PBE run on Al3Ga3As4Sb2 [Cm] finished: bulk elastic modulus = 57 GPa
PET-OMat-S (machine-learned potential) run on Fe2CoO3 [I4/mmm] finished: bulk elastic modulus = 139 GPa
r2SCAN run on Pt finished: bulk elastic modulus = 275 GPa; vs experiment: bulk modulus 277 GPa (fcc)
PBEsol run on ZnSiCS [R3m] finished: bulk elastic modulus = 137 GPa
PET-OMat-S (machine-learned potential) run on CoIr [P4/mmm] finished: bulk elastic modulus = 221 GPa
PET-OMat-S (machine-learned potential) run on Co2Ta5NbS12 [P321] finished: bulk elastic modulus = 80 GPa
LDA run on HfTiN2 [P-6m2] finished: bulk elastic modulus = 301 GPa
PBEsol run on PtAu [P4/mmm] finished: bulk elastic modulus = 230 GPa
PET-OMat-S (machine-learned potential) run on Hg4ZnSeTe4 [R3m] finished: bulk elastic modulus = 36 GPa
Stillinger-Weber (force field) run on CdHg4S5 [I-4m2] finished: bulk elastic modulus = 67 GPa
PBE run on Li6CdCl8 [Fm-3m] finished: bulk elastic modulus = 28 GPa
PET-OMat-S+D3(BJ) (machine-learned potential) run on Bi2InSbTe6 [Cm] finished: bulk elastic modulus = 35 GPa
SevenNet-0 (machine-learned potential) run on HfTaTiRuO8 [P-1] finished: bulk elastic modulus = 210 GPa
LDA run on Sn4S6TeSe [R3m] finished: bulk elastic modulus = 44 GPa
PBE run on Cs2H6SnO6 [R-3] finished: bulk elastic modulus = 20 GPa
Stillinger-Weber (force field) run on Cd4STeSe2 [Pm] finished: bulk elastic modulus = 52 GPa
MACE-MPA-0 (machine-learned potential) run on ZrGe2Si3N8 [Pm] finished: bulk elastic modulus = 167 GPa
PBE run on Hg3SI [Pm-3m] finished: bulk elastic modulus = 27 GPa
PET-OMat-S+D3(BJ) (machine-learned potential) run on YInScAlN4 [P2/m] finished: bulk elastic modulus = 187 GPa
rVV10 run on ScSn2SbSe5 [P3m1] finished: bulk elastic modulus = 43 GPa
SevenNet-0 (machine-learned potential) run on Hf2TiSi3C6 [P31m] finished: bulk elastic modulus = 193 GPa
rigid-ion Morse (force field) run on Mg3ZnSi2O8 [P-3m1] finished: bulk elastic modulus = 113 GPa
LDA run on cubic perovskite SrNbO3 [Pm-3m] finished: bulk elastic modulus = 210 GPa
PET-OMat-S (machine-learned potential) run on Bi2NbVO8 [I-4m2] finished: bulk elastic modulus = 113 GPa